Simulation summary

otherwise uncovered (110) surface of GaP, reaction In(CH3)2* → InCH3* + CH3* (decomposition of an adsorbed fragment; the group's CH3 moves to a surface Ga atom that is three or more bonds from its site, and its In atom bonds to a surface Ga atom that is three or more bonds from its site) at two bonded surface atoms (Ga-CH3 and P-In(CH3)2), A = 1.25 nm² per surface cell / RPBE//r2SCAN+rVV10 (remark: r2SCAN+rVV10 missed its lab check on barriers) / ΔE‡: 0.55 eV / activation energy of the reverse reaction: 0.28 eV
hydrogen-terminated germanium (110) with one Ge-H bond per top-layer atom, etch step (*Ge)(*GeH)2Ge(OH) + H2O(g) → (*GeH)2Ge(OH)2 + *GeH (H2O breaking the Ge-Ge back bond), simulation cell of 1.36 nm² / HSE06-D3(BJ)//r2SCAN+rVV10 with a ωB97M-V cluster correction (remark: r2SCAN+rVV10 missed its lab check on barriers; a higher saddle may lie on the way; the saddle covers only part of the step) / Ea (from the adsorbed state): 1.65 eV / transition-state energy relative to the separated reactants: 1.30 eV / reverse barrier height: 0.96 eV
β-Si3N4(0001) surface with 6.0 NH2 groups and 6.0 NH groups per nm², etch step (*N)2(*NH)Ti(NH2) + HCl(g) → (*N)2(*NH)TiCl + NH3(g) (HCl replacing NH2; Ti in place of the reacting Si atom), simulation cell of 1.50 nm² / rev-vdW-DF2//r2SCAN+rVV10 (remark: r2SCAN+rVV10 missed its lab check on barriers; a higher saddle may lie on the way; the saddle covers only a later part of the step) / activation energy relative to the start of the reaction path: 0.06 eV / transition-state energy relative to the separated reactants: -1.28 eV / overall barrier height (greatest energy of any state above any preceding one, desorption steps included): 0.11 eV
amorphous SiO2 with a surface OH density of 4.1 nm⁻², reaction O-H* + SiMe(NMe2)3 → O-SiMe(NMe2)2* + HNMe2 (first ligand exchange), in-plane supercell area of 1.45 nm² / RPBE//r2SCAN+rVV10 (remark: r2SCAN+rVV10 missed its lab check on barriers; one patch of a glass that a learned potential made) / activation energy Ea measured from the adsorbed state: 1.05 eV / transition-state energy relative to the separated reactants: 1.16 eV / reverse barrier from the adsorbed products: 1.82 eV / overall kinetic barrier (largest E_later − E_earlier over all pairs of states, counting desorption): 1.16 eV
bare GaSb(110), reaction Al(CH3)3(g) → Al(CH3)2* + CH3* (dissociative adsorption; Al(CH3)2 goes to the Sb atom and CH3 to the Ga atom) at two bonded surface atoms (bare Ga and bare Sb), A = 1.58 nm² per surface cell / RPBE//r2SCAN+rVV10 (remark: r2SCAN+rVV10 missed its lab check on barriers) / Ea from the adsorbed state: 0.03 eV / transition-state energy relative to the separated reactants: 0.31 eV / activation energy of the reverse reaction: 0.20 eV / energetic span δE, max(Ej − Ei) with state j after state i: 0.31 eV
amorphous Ta2O5 with 4.7 OH per nm², etch step *Ta + *OH + HCl(g) + H2O(g) → *Ta-Cl + H2O(g) + H2O(g) (HCl turning OH into H2O, with H2O as the proton's relay), at a site with one Ta that starts bonded to O at 1.90, O at 1.90, O at 1.90, O at 2.04, O at 2.09 and O at 2.10 Å, 1.27 nm² cell / rev-vdW-DF2//r2SCAN+rVV10 (remark: not checked against measurements; a higher saddle may lie on the way; one patch of a glass that a learned potential made; the saddle covers only a later part of the step; the surface is metastable, as it has a lower form) / Ea (from the adsorbed state): 0.14 eV / transition-state energy relative to the separated reactants: -0.99 eV
bromine-terminated silicon (111) with one Si-Br bond per top-layer atom, etch step (*Si)3SiBr + H2O(g) → (*Si)2SiBr(OH) + *SiH (H2O breaking the Si-Si back bond), simulation cell of 1.15 nm² / HSE06-D3(BJ)//r2SCAN+rVV10 with a ωB97M-V cluster correction (remark: r2SCAN+rVV10 missed its lab check on barriers; a higher saddle may lie on the way) / Ea (from the adsorbed state): 2.92 eV / overall barrier height (largest energy of any state relative to any preceding state): 2.92 eV
bare InN(11-20), reaction Ga(C2H5)3(g) → Ga(C2H5)2* + C2H5* (dissociative adsorption; Ga(C2H5)2 goes to the N atom and C2H5 to the In atom) at two bonded surface atoms (bare In and bare N), A = 1.40 nm² per surface cell / ωB97M-V//r2SCAN+rVV10 (remark: r2SCAN+rVV10 missed its lab check on barriers) / Ea from the adsorbed state: 0.27 eV / transition-state energy relative to the separated reactants: -2.20 eV / activation energy of the reverse reaction: 0.43 eV
fully OH- and H-capped GaAs(110), with one OH atop each uppermost Ga and one H atop each uppermost As, etch step *Ga + *OH + HCl(g) + H2O(g) → *Ga-Cl + H2O(g) + H2O(g) (HCl turning OH into H2O, with H2O as the proton's relay), surface area of 1.35 nm² per cell / RPBE//r2SCAN+rVV10 (remark: not checked against measurements; a higher saddle may lie on the way; a lower path may exist; the saddle covers only a later part of the step; the saddle may be that of another motion; the surface is metastable, as it has a lower form) / activation energy from the initial state: 0.29 eV / transition-state energy relative to the separated reactants: -0.29 eV
bare AlN (11-20) surface, reaction Zn(C2H5)2(g) → ZnC2H5* + C2H5* (dissociative adsorption; ZnC2H5 goes to the N atom and C2H5 to the Al atom) at two bonded surface atoms (bare Al and bare N), in-plane supercell area of 1.07 nm² / r2SCAN+rVV10 (remark: this method missed its lab check on barriers; no saddle was found; the barrier from the intact adsorbed state is unknown; the path is probably at a poor site) / activation barrier from the start of the path: 0.00 eV
uncovered Al(111) surface, reaction Co(C5H5)(CO)* → Co(C5H5)* + CO* (further dissociation; following CoCp(CO)2 → Co(C5H5)(CO)* + CO*; the grafted Co is bonded to three Al of the surface), A = 1.10 nm² per surface cell / rev-vdW-DF2//r2SCAN+rVV10 (remark: not checked against measurements) / ΔE‡: 0.53 eV / activation energy of the reverse reaction: 0.15 eV
hydroxylated monoclinic-phase HfO2(-111) at 2.3 terminal OH, 2.3 bridging OH and 2.3 H2O per nm², reaction O-H* + MoO2Cl2 → O-MoO2Cl* + HCl (first ligand exchange), in-plane supercell area of 1.31 nm² / HSE06-D3(BJ)//r2SCAN+rVV10 (remark: r2SCAN+rVV10 missed its lab check on barriers; other bonds change too; the saddle covers only part of the step) / activation energy Ea measured from the adsorbed state: 0.66 eV / transition-state energy relative to the separated reactants: -1.60 eV / reverse activation energy from an intermediate: 0.89 eV / overall kinetic barrier (largest E_later − E_earlier over all pairs of states, counting desorption): 0.98 eV
amorphous TiSi2O6, reaction Ti-O + NH3 → Ti-NH2 + H-O of one molecule with one Ti-O bond, at one 1.82 Å bond picked for a low transition state, with the attacked Ti bonded to 6 O, and the leaving O to 1 Si and 1 Ti at an angle of 140° to the bond / rev-vdW-DF2 on r2SCAN+rVV10 geometries (remark: barely checked against measurements; a learned potential made the glass; other bonds change too; probably about 0.2 eV too low, to judge by coupled cluster on molecules; the search is unsure in glasses with a metal; includes the molecule's move from another atom, where it may react more easily; the attacked bond doesn't fully break) / transition-state energy above the molecule's lowest state beside the bond: 1.14 eV
hydroxylated α-Al2O3(0001) with 15.3 bridging OH per nm², reaction O-H* + (O)2WF4* → (O)3WF3* + HF (later ligand exchange; following O-H* + WF6 → O-WF5* + HF and then O-H* + O-WF5* → (O)2WF4* + HF; the grafted W is bonded to two O and one OH of the surface), in-plane supercell area of 1.37 nm² / RPBE//r2SCAN+rVV10 (remark: r2SCAN+rVV10 missed its lab check on barriers) / activation barrier (largest energy increase from a minimum to a saddle): 0.62 eV / barrier of the reverse reaction (largest minimum-to-saddle energy rise): 0.45 eV / overall kinetic barrier (largest E_later − E_earlier over all pairs of states, counting desorption): 0.62 eV
HfF4(100), ligand transfer F* + WCl6 → Cl* + WFCl5, which hands Cl to a top Hf atom (originally bonded to 6 F), 1.52 nm² cell / RPBE//r2SCAN+rVV10 (remark: r2SCAN+rVV10 missed its lab check on barriers) / Ea from the adsorbed state: 0.82 eV / transition-state energy relative to the separated reactants: 1.39 eV / reverse barrier from the adsorbed products: 0.76 eV
hydroxyl-terminated hexagonal La2O3(0001) with a surface OH density of 10.0 nm⁻², reaction O-H* + O-TiCl3* → (O)2TiCl2* + HCl (later ligand exchange; following O-H* + TiCl4 → O-TiCl3* + HCl; the grafted Ti is bonded to one O and two OH of the surface), A = 1.20 nm² per surface cell / HSE06-D3(BJ)//r2SCAN+rVV10 (remark: r2SCAN+rVV10 missed its lab check on barriers; no saddle was found) / ΔE‡: 1.50 eV